YNiC2 (P4/nmm) was studied in r2SCAN, where its formation energy equals -0.32 eV per atom.

Within r2SCAN+rVV10, LiY2O2N (R3m) is found to have a formation energy of -2.76 eV per atom.

Fe8NiRh7 (Pm-3m) was studied in r2SCAN, where its formation energy equals -0.19 eV per atom.

Within r2SCAN, Mn2FeCo (P4mm) is found to have a formation energy of -0.16 eV per atom.

Within r2SCAN+rVV10, K3TiMn2P3S (Cm) is found to have a formation energy of -0.82 eV per atom.

Within r2SCAN+rVV10, TiIr2O7 (P2_1/c) is found to have a formation energy of -1.56 eV per atom.

YAl(BO3)2 (P63/m) was studied in r2SCAN, where its formation energy equals -3.15 eV per atom.

Within HSE06, Rb2K3Ag4TbCu4F32 (P4) is found to have a formation energy of -1.91 eV per atom.

copper germanate (Cc) was studied in r2SCAN+U, where its formation energy equals -1.35 eV per atom.

Within r2SCAN+rVV10, Cu2Ga2TaSe5 (P1) is found to have a formation energy of -0.54 eV per atom.

ScFe2GeC (Cmcm) was studied in r2SCAN, where its formation energy equals -0.31 eV per atom.

MnRuO3(SO4) (P-3) was studied in r2SCAN+U+rVV10, where its formation energy equals -1.43 eV per atom.

Lu2NiO4 (P-1) was studied in r2SCAN+U, where its formation energy equals -3.06 eV per atom.

Mg2InC (P-3) was studied in r2SCAN, where its formation energy equals -0.01 eV per atom.

Cu2HfO4 (P-1) was studied in r2SCAN, where its formation energy equals -1.98 eV per atom.

PtIn2Se5 (C2/m) was studied in r2SCAN+rVV10, where its formation energy equals -0.55 eV per atom.

TiSO4 (P1) was studied in r2SCAN+U+rVV10, where its formation energy equals -2.22 eV per atom.

Nb33B6N14 (P321) was studied in r2SCAN, where its formation energy equals -0.97 eV per atom.

As measured, Th2Se3 (Pnma) has a formation enthalpy of -936 kJ/mol, or -1.94 eV/atom (298 K, static bomb calorimetry). Within r2SCAN, thorium sesquiselenide (Pnma) is found to have a formation energy of -1.96 eV per atom.

When Y2S3 (P21/m) is measured, the formation enthalpy is -1180 kJ/mol (298 K). Within r2SCAN+rVV10, yttrium(III) sulfide (P-4m2) is found to have a formation energy of -2.38 eV per atom.

In2RuO6 (R-3m) was studied in r2SCAN, where its formation energy equals -1.16 eV per atom.

ZnWN2 (P63mc) was studied in r2SCAN, where its formation energy equals -0.44 eV per atom.

PdAs2S4 (C2/c) was studied in r2SCAN+rVV10, where its formation energy equals -0.22 eV per atom.

molybdenum dinitride (P6_3/mmc) was studied in r2SCAN+rVV10, where its formation energy equals -0.49 eV per atom.